DFT results

At the B2GP-PLYP-D3(BJ)//ωB97X-D3(BJ) level, the gas-phase EI fragmentation FeOCl2 + e⁻ → [FeCl2]⁺ + O + 2e⁻ (remark: not checked against measurements; the double hybrid and the other functionals disagree; spin-contaminated) shows a thermochemical threshold energy at 0 K of 11.58 eV.

At the rev-vdW-DF2 level, cyclo[C(CH2CH3)CH2CH2CH2CH](ads) on Ni(111) (remark: this method missed its lab check) shows an adsorption energy (negative if bound) of -1.08 eV and a formation energy (against CH4(g) and H2(g)) of 4.80 eV.

According to harmonic transition-state theory on rev-vdW-DF2, the reaction MoCpN* → MoN* + (Cp)* on Mo(111) (remark: this method missed its lab check on barriers; DFT didn't follow the whole path) has a log10 of the forward rate constant in s⁻¹ (200 °C) of 2.9, a log10 of the forward rate constant in s⁻¹ (300 °C) of 4.6, a log10 of the forward rate constant in s⁻¹ (400 °C) of 5.9 and a log10 of the backward rate constant in s⁻¹ (300 °C, per site at unit coverages) of 8.3.

According to r²SCAN, N on Si's site next to a vacancy of Si in diamond cubic Si in Fd-3m (in the lowest form on its migration path) (remark: this method missed its lab check) has a relaxation volume (charge 0) of -32.7 Å³.

According to CCSD(T)//PBE0-D3(BJ), the gas-phase reaction SiH2Cl2 + NH3 → SiHCl2(NH2) + H2 (remark: not checked against measurements; the barrier from the reactants' complex may be much higher) has an activation enthalpy at 298 K (one step, from separated reactants) of 154.7 kJ/mol.

At the PBEsol on r2SCAN geometries level, the Cu_{i} defect in B2Ta in No. 191 (remark: not checked against measurements; it pushes an atom of B off its site) shows a solution energy (against bulk Cu) of 6.01 eV.

At the r2SCAN+rVV10//rev-vdW-DF2 level, the conversion of adsorbed Al(C2H5)3 and adsorbed RuCl4 into adsorbed Al(C2H5)3Cl and adsorbed RuCl3 on Al-terminated RuAl(100) (remark: this method puts whole depositions too far uphill; a pose with a barely broken bond is lower; a bond is so stretched that an adsorbate may be little more than its pieces) shows a reaction energy (each species adsorbed separately) of 0.42 eV.

According to r2SCAN on HSE06 geometries, interstitial Ag in α-quartz SiO2 in P3221 (charge 0, spin 1/2, about C2 symmetry, nucleus: O with 2 Si at 1.61 Å, 3.38 Å from the atom with the most spin, mean of 2 alike) (remark: this charge is never the stable one) has a quadrupole coupling eQVzz/h of ¹⁷O of -5.19 MHz and a net spin on the atom (in its Voronoi cell) of 0.013 electrons.

At the ωB97M-V/SMD//B3LYP-D4 with no outer waters level, the aqueous equilibrium [Ni(H2O)6]²⁺ + NH3 ⇌ [Ni(NH3)(H2O)5]²⁺ + H2O (remark: this method missed its lab check; the method's mean absolute error on like measurements is 8.1 log units) shows a log10 of the binding constant at 25 °C of 6.7 and a standard Gibbs energy of reaction at 25 °C of -38.3 kJ/mol.

According to B2GP-PLYP-D3(BJ)//ωB97X-D3(BJ), gaseous ClO (name: chlorine monoxide) (remark: not checked against measurements) has a vertical ionization energy of 10.90 eV, a vertical electron affinity of 2.08 eV and an anion vertical detachment energy of 2.38 eV.

At the r²SCAN level, (Zn, Zr)-codoped w-AlN with Zn on 16.7% and Zr on 16.7% of cation sites ((0001) film at -1% biaxial strain, one quasi-random Al32Zn8Zr8N48 cell) (remark: the same calculation in r2SCAN+rVV10 missed its lab check) shows an electromechanical coupling kt² of 8.2 %.

At the a mean-field microkinetic model on rev-vdW-DF2 (worse than guessing on published processes) level, thermal ALD of Rh on Rh(111) from RhCl3, then Si2H6 (doses: 10 Pa for 2 s then 100 Pa for 10 s, with 5 s purges) (remark: this model missed its lab check; some by-products' volatility is assumed; by-products leave only because the model's crowding weakens their binding; unlimited, CVD-like growth from an endless supply of gas; growth may be false, as a reactant would probably just condense) shows a net Rh growth per cycle (400 °C) of 98 atoms/nm².

According to r2SCAN-D4//ωB97X-D3(BJ), the gas-phase ion-pair formation e⁻ + Sc(SiMe3)Cl2 → Sc(SiMe3)Cl⁺ (rearranged) + Cl⁻ + e⁻ (remark: not checked against measurements) has a thermochemical threshold energy at 0 K of 7.40 eV.

At the PBEsol at r2SCAN's lattice level, Ga_{Al}–O_{i} in α-Al2O3 (charge 0, C1 symmetry, local vibrational mode: the only one, mainly a stretch of O-O) (remark: its lab check passed, but had no case like this) shows a harmonic wavenumber of 984 cm-1.

At the RPBE//rev-vdW-DF2 level, an adlayer of atomic C on Ni/Si-terminated NiSi(111) (1.16 nm² cell) (remark: not checked against measurements; the surface itself rearranges) shows a mean formation energy per adsorbate (6.9 per nm², against CH4(g) and H2(g)) of 2.37 eV, a mean formation energy per adsorbate (8.6 per nm², against CH4(g) and H2(g)) of 2.43 eV, a mean formation energy per adsorbate (9.5 per nm², against CH4(g) and H2(g)) of 2.52 eV and a mean formation energy per adsorbate (10.4 per nm², against CH4(g) and H2(g)) of 2.58 eV.

At the transition-state theory on CCSD(T)//PBE0-D3(BJ) level, the gas-phase reaction PH2(OtBu) → PH2(OH) + Me2C=CH2 (remark: not checked against measurements) shows a log10 of the high-pressure rate constant in s⁻¹ (200 °C) of -11.3, a log10 of the high-pressure rate constant in s⁻¹ (300 °C) of -6.8 and a log10 of the high-pressure rate constant in s⁻¹ (400 °C) of -3.6.

According to LC-ωPBE-D3(BJ)/SMD//B3LYP-D4, Ge–H bond oxidation in GeH(GeH3)2-H (germanium cluster model) by aqueous H2O2 (3 further explicit waters, etchant at 1 mol/L, one-step oxidation) (remark: this method missed its lab check; B3LYP-D4 and ωB97M-V disagree, so the saddle may be misplaced; ωB97M-V's barriers for Ge and SiGe are far above those from measured etch rates) has a Gibbs energy barrier at 25 °C (largest rise from the reactants or any minimum reached first) of 181.5 kJ/mol and a log10 of the Eyring rate per bond in s⁻¹ (25 °C, 1 mol/L of etchant) of -19.0.

At the PBE0-D3(BJ)//ωB97X-D3(BJ) level, the gas-phase ion-pair formation e⁻ + Ge(OH)(acac) → Ge(OH)⁺ + acac⁻ + e⁻ (acac: acetylacetonato) (remark: not checked against measurements) shows a thermochemical threshold energy at 0 K of 8.23 eV.

At the PBE0-D3(BJ) level, the gas-phase reaction RuBr2 → RuBr + Br (remark: not checked against measurements; spin-orbit coupling is treated only roughly) shows a bond dissociation enthalpy at 298 K of 341.4 kJ/mol and a reaction entropy at 298 K and 1 bar of 126 J/(mol K).

At the rev-vdW-DF2 level, an Mo(110) substrate with a pseudomorphic Re coating (remark: the same calculation in r2SCAN+rVV10 missed its lab check on wetting) shows an energy per atom to add monolayer 1 from the unstrained bulk metal (negative if it wets) of 0.20 eV, an energy per atom to add monolayer 2 from the unstrained bulk metal of 0.20 eV, an energy per atom to add monolayer 3 from the unstrained bulk metal of 0.22 eV, a change in surface energy from the first monolayer, against the bulk metal of 0.45 J/m², a binding energy per atom of the first monolayer against free atoms (positive if bound) of 7.88 eV and an energy per atom to bury the first monolayer under the substrate's top layer of 0.09 eV.

At the r2SCAN with semicore states level, an O atom (bonded to 1 Ga and 2 Zn at 1.81 to 1.95 Å) in low-density amorphous InGaZnO4 (5.24 g/cm³) (defect-free, quenched sample 5) (remark: such values missed their lab check; a learned potential made the glass; the sign means little, as η is near 1) shows a quadrupole coupling C_Q of ¹⁷O of 4.06 MHz.

At the r2SCAN ΔSCF on r2SCAN+rVV10 geometries level, a surface Co atom (bonded to 7 Si, and to Al of the adsorbate; 0.6 Å below the adsorbate-free surface's top heavy atom) beside reacted AlMe2(OiPr) (split into C4H10AlO (on Co and Si) and CH3 (on Si)) on adsorbate-free (111) surface of CoSi2 with Si/Co/Si as its top three atomic layers (coverage 0.91 per nm²) (remark: its lab check passed, but had no case like this; its calibration, in a metal, may not carry over; other products may be lower) shows a core-level Co 2p3/2 binding energy (from the Fermi level, calibrated to one measured line) of 778.52 eV.

At the r2SCAN+rVV10 level, wurtzite Al0.67Sc0.33N with Lu on 4.17% of the cation sites (stress-free, one quasi-random Al30Sc16Lu2N48 cell, lowest unconstrained path found for polarization reversal in 48 formula units) shows a volume per cation site (at the transition state) of 23.65 Å³, a c/a ratio (at the transition state) of 1.509 and a calculated band gap (at the transition state) of 3.20 eV.

According to r²SCAN, an O atom (bonded to 2 Ga and 1 Zn; 2.95 Å from the defect) at an O vacancy holding one H (charge +1; as H on metal; the missing O was bonded to 2 Ga and 2 Zn; nearest metals Zn at 1.6 Å, Zn at 1.9 Å, Ga at 3.1 Å, Zn at 3.1 Å and Ga at 3.2 Å) in amorphous Ga-Zn oxide (Ga:Zn = 1:1) (remark: such values missed their lab check; a learned potential made the glass; includes a lasting rearrangement of the glass) has a quadrupole coupling C_Q of ¹⁷O of 6.01 MHz and a field-gradient asymmetry η of 0.36.